| Crystal | Symmetry | Case | Functional | Remark | Result |
|---|---|---|---|---|---|
| indium gallium zinc oxide (InGaZnO<sub>4</sub>) | P2/m, monoclinic | tin-fluorine pair (Sn<sub>Ga</sub>–F<sub>i</sub>), Ga and Zn ordered in rows, charge +1, spin 1/2, about Cs symmetry, nucleus: O with 2 Ga at 1.81 to 2.01 Å, with the most spin | DFT-HSE06 | - | isotropic hyperfine interaction with the oxygen-17 nucleus -35.6 MHz; oxygen-17 anisotropic hyperfine constant b, defined by A∥ = a + 2b -87.9 MHz; oxygen-17 quadrupole coupling constant (QCC) -7.95 MHz; η<sub>EFG</sub> 0.80; integrated spin magnetization in the atom's Voronoi volume 0.536 electrons; N<sub>s</sub>↑ − N<sub>s</sub>↓ in the atom's PAW sphere 0.008 electrons |
| gas-phase DEA reaction MoCl<sub>2</sub>(CO) + e⁻ → MoCl(CO) + Cl⁻ | - | - | B2GP-PLYP-D3(BJ)//ωB97X-D3(BJ) | not checked against measurements; a ground state's spin is unsure | thermochemical threshold at 0 K 0.05 eV |
| reaction Ti(N(CH3)2)2* → Ti(N(CH3)2)* + N(CH3)2* on Si/Ti-terminated C54-TiSi2(131) (axes a < b < c) | - | - | r2SCAN+rVV10//rev-vdW-DF2 | this method puts whole depositions too far uphill | reaction energy for separately adsorbed reactants and products 1.24 eV |
| transition state in the aqueous oxidation of the Ge-H bond of GeH(GeH3)(OH)-H (a cluster model of germanium) by H2O2 | - | 3 further explicit waters, etchant at 1 mol/L, one-step oxidation; at this point: Ge-O forms, H-O forms, Ge-H breaks, O-O breaks and 4 H transfers | B3LYP-D4/C-PCM | - | Ge–H_LG distance (LG: leaving group) 1.668 angstrom; absolute value of the imaginary frequency 904 cm^-1; length of the forming Ge–O bond 2.922 angstrom; attack angle relative to the bond to the leaving group 13 degrees |
| tantalum silicide (TaSi<sub>2</sub>) | P6<sub>2</sub>22, hexagonal | bound F–vacancy pair, with the vacancy on the Ta site,, F neighboring 2 Si, incl. Ta vacancy formation, μ_F from F<sub>2</sub>(g), μ_Ta from pure Ta | DFT-r2SCAN | not checked against measurements | solution energy E<sub>sol</sub> excluding zero-point energy 1.91 eV; E<sub>sol</sub> (with ZPE) 1.93 eV |
| amorphous HfO<sub>2</sub> film surface with an areal OH density of 6.7/nm² | - | reaction O-H* + Hf(NMe2)4 → O-Hf(NMe2)3* + HNMe2 (Hf(NMe2)4 = tetrakis(dimethylamido)hafnium) at a full inhibitor layer of butylamine (bound by BuNH2 + OH* → C4H10N* + H2O; 4.2 per nm²), less one molecule per cell,, supercell area of 1.19 nm² | rev-vdW-DF2//r2SCAN+rVV10 | not checked against measurements; one patch of a glass that a learned potential made; the separated products may be too high | E(separated products) − E(separated reactants) -0.68 eV |
| LuB<sub>2</sub>C<sub>2</sub> | P4/mbm, tetragonal | relaxed using the r2SCAN functional | LAK | - | product of bulk resistivity and electron mean free path for current along a, with constant mean free path 15.6 ×10⁻¹⁶ Ω m²; (ρ₀λ)_c, constant mean free path 14.4 ×10⁻¹⁶ Ω m²; resistivity-mean free path product ρλ in the constant-λ approximation (from the orientationally averaged conductivity) 15.2 ×10⁻¹⁶ Ω m² |
| a-InGaO (In:Ga = 1:5) | - | O atom (neighbours Ga at 1.81 Å (which has 4 O), In at 2.13 Å (5 O), In at 2.13 Å (6 O); 2.44 Å from the defect) at interstitial H (charge 0; as H on metal; nearest metals Ga at 2.2 Å, In at 2.8 Å, Ga at 2.8 Å, Ga at 3.0 Å and Ga at 3.1 Å) | HSE06 on r2SCAN geometries | a learned potential made the glass; the structure isn't a minimum in HSE06; this form is never the stable one in HSE06 | ¹⁷O isotropic hyperfine coupling constant -25.8 MHz; ¹⁷O hyperfine coupling A<sub>xx</sub> (smallest-magnitude principal value) -11.6 MHz; intermediate-magnitude ¹⁷O A-tensor principal component -12.0 MHz; largest-magnitude ¹⁷O A-tensor principal component -53.7 MHz |
| diamond cubic Si | Fd-3m | interstitial C next to interstitial O, net spin 1 μB at charge +1 and 0 μB at charge 0 | DD-r2SCAN | - | E(0/1+) - E<sub>VBM</sub> 0.38 eV; E<sub>CBM</sub> - E(0/1+) 0.77 eV |
| amorphous SiO<sub>2</sub> film surface with an areal OH density of 4.1/nm² | - | reaction O-H* + HfCp2Me2 → O-Hf(C5H5)2Me* + CH4 (HfCp2Me2 = bis(cyclopentadienyl)dimethylhafnium) at a full inhibitor layer of (dimethylamino)trimethylsilane (bound by SiMe3(NMe2) + H* → SiC3H9* + C2H7N; 2.8 per nm²), less one molecule per cell,, supercell area of 1.45 nm² | rev-vdW-DF2//r2SCAN+rVV10 | not checked against measurements; one patch of a glass that a learned potential made; the slab has a lower form | transition-state energy relative to the separated reactants 0.40 eV; ΔE‡ (from the adsorbed state) 1.10 eV; ΔE‡ shift of the TS level by the inhibitor (inhibited − uninhibited, best site on each) 1.12 eV; ΔE<sub>rxn</sub> (separated reactants → adsorbed products) -1.52 eV; E(separated products) − E(separated reactants) -1.47 eV |
| amorphous In-Ga-Zn oxide (In:Ga:Zn = 3:1:1) | - | In atom (bonded to 5 O; 3.98 Å from the defect) at an O vacancy holding one H (charge -1; as H on metal; the missing O was bonded to 2 In and 1 Zn; nearest metals Ga at 1.1 Å, Zn at 1.8 Å, Zn at 2.0 Å, In at 3.3 Å and Zn at 3.4 Å) | HSE06 on r2SCAN geometries | such values missed their lab check, which had only other elements; a learned potential made the glass; it may ionize in a larger cell; metals trap two of the electrons, and in HSE06 such forms are almost never as stable as charge +1; the sign means little, as η is near 1 | C_Q(¹¹⁵In) -230 MHz |
| elementary step AlBrI<sub>3</sub>* → AlBrI<sub>2</sub>* + I* at the Al/Sc-terminated (111) surface of Al<sub>3</sub>Sc | - | - | harmonic transition-state theory on rev-vdW-DF2 | this method missed its lab check on barriers | log10 of the rate constant of the forward reaction in s⁻¹ at 200 °C 10.4; log10 of the rate constant of the forward reaction in s⁻¹ at 300 °C 10.8; log10 of the rate constant of the forward reaction in s⁻¹ at 400 °C 11.0; log₁₀(k_−1/s⁻¹), reverse step, per site with θ = 1 for each reacting adsorbate, T = 300 °C 2.4 |
| (11-20) 180° domain wall in wurtzite AlN | - | armchair IDB, +2% biaxial strain in the c-plane | r2SCAN+rVV10 | not checked against measurements | γ<sub>DW</sub> 268.8 mJ/m²; Peierls energy barrier for one-step translation of the whole domain wall 247.6 mJ/m²; activationless field for motion of the whole domain wall at 0 K 23 MV/cm; polarization change across the domain wall 251.0 μC/cm² |
| gas-phase dissociative ionization e⁻ + TaO(OMe)3 → Ta(OMe)3⁺ + O + 2 e⁻ | - | - | r2SCAN-D4//ωB97X-D3(BJ) | not checked against measurements | thermochemical threshold at 0 K 13.67 eV |
| β-Si3N4(0001) with 6.0 NH2 and 6.0 NH per nm² | - | surface N atom (bonded to 2 H and Si, and to Hf of the adsorbate; 0.2 Å above the adsorbate-free surface's top heavy atom) beside the adsorbed product of the step N-H* + Hf(OtBu)4 → N-Hf(OtBu)3* + tBuOH, coverage 0.67 per nm² | r2SCAN ΔSCF on r2SCAN+rVV10 geometries | its lab check passed, but had no case like this; the product may have lower forms | E<sub>B</sub>(N 1s) (adsorbate-free surface E<sub>vac</sub> = 0, calibrated to one experimental line) 402.64 eV; N 1s chemical shift referenced to the substrate's own N 1s line 2.22 eV; N 1s initial-state shift vs. the substrate line 1.47 eV; core-hole screening contribution to the N 1s BE shift relative to the substrate signal 0.75 eV |
| baddeleyite (ZrO<sub>2</sub>) | - | rhenium-for-zirconium substitution, total magnetization (μB): 1 for q = +2, 2 for q = +1 | HSE06 + one-dimensional multiphonon theory | the host also self-traps holes; from an extrapolated curve; such values missed their lab check badly, and real capture can be far faster | direct multiphonon-emission cross section for valence-band hole capture at room temperature, q = +1 8.4e-21 cm²; direct multiphonon-emission cross section for valence-band hole capture at 150 K, q = +1 5.6e-22 cm²; direct multiphonon-emission cross section for valence-band hole capture at 450 K, q = +1 5.5e-20 cm²; hole capture coefficient C<sub>p</sub> at room temperature by direct multiphonon capture, initial charge state +1 5.4e-14 cm³/s; activation energy of the hole capture cross section near 300 K for charge state +1 0.11 eV |